- cubic thallium(I) iodide: r2SCAN+rVV10 calculated gap's slope with the logarithm of the volume 3.64 eV, gap's slope with pressure -156.3 meV per GPa, calculated least direct gap's slope with the logarithm of the volume 2.09 eV